DFT results

A (0001) film of Rb3Bi (about 12 Å thick) was studied in PBE, where its IP equals 2.18 eV.
Within HSE06@PBE, an isolated sheet of ReLi₂Cl₆ [R3̄, no. 148] (1 layer) is found to have a largest single-site spin moment (m_max) of 2.206 μB.
Zn4CdHgS6 [Pm] was studied in MACE-MPA-0+D3(BJ) (machine-learned potential), where its polycrystalline shear wave velocity equals 2.156 km s⁻¹ and its θD from the mean sound velocity equals 260.1 K.
Zinc replacing cobalt (Zn_{Co}) (next to 8 Co and 4 Ir) in Co₃Ir [Cmmm, no. 65] (16.7% Zn) was studied in PBEsol, where its cell parameter a equals 5.094 angstrom, its b-axis length equals 7.130 angstrom, its lattice parameter c equals 2.590 angstrom, its ⟨dNN⟩ (dopant site, 12-fold coordination) equals 2.553 angstrom and its ΔV/V (per-atom volumes) equals 2.484 %.